With r²SCAN, we obtain for rhombohedral GaTaB₂O₆ (R3̄) a net spin moment of 0.00 μB per atom.
Calculations on monoclinic aluminum vanadium oxide (Al₂V₄O₁₃) (C2) with GGA-PBE yield a net spin moment of 0.00 μB per atom.
With HSE, we obtain for tetragonal Fe₂O₅P (I4₁md) a net spin moment of 0.00 μB per atom.
With r²SCAN, we obtain for orthorhombic Ca-Au compound CaAu (Cmcm) a net spin moment of 0.00 μB per atom.
Calculations on monoclinic PbCaP₂Se₆ (Pc) with r²SCAN+rVV10 yield a net spin moment of 0.00 μB per atom.
Calculations on hexagonal lead thorium fluoride (PbThF₆) (P6̄m2) with HSE yield a net spin moment of 0.00 μB per atom.
With HSE, we obtain for CrF3 (R-3c) a net spin moment of 0.00 μB per atom.
With r²SCAN, we obtain for KCo2Se2 (I4/mmm) (remark: the magnetic order is undecided) a net spin moment of 0.00 μB per atom.
With r²SCAN+rVV10, we obtain for Na12O5Cl2 (I4/mmm) a net spin moment of 0.00 μB per atom.
With r²SCAN+U, we obtain for orthorhombic CoCl₃O₂ (Cmcm) a net spin moment of 0.00 μB per atom.
Calculations on orthorhombic YLiSiO₄ (Cmcm) with r²SCAN yield a net spin moment of 0.00 μB per atom.
With r²SCAN, we obtain for hexagonal Re₃Ba₅O₁₅Cl (P6₃cm) a net spin moment of 0.00 μB per atom.
Calculations on triclinic Li₂ZnC₂O₆ (P1̄) with r²SCAN+rVV10 yield a net spin moment of 0.00 μB per atom.
Calculations on FeCo2B (Cmcm) with GGA-PBE yield a net spin moment of 1.17 μB per atom.
With r²SCAN, we obtain for monoclinic tantalum oxide (Ta₂O₅) (C2/m) a net spin moment of 0.00 μB per atom.
Calculations on monoclinic potassium chromium molybdenum fluoride (KCrMoF₇) (P2₁/m) with GGA-PBE yield a net spin moment of 0.00 μB per atom.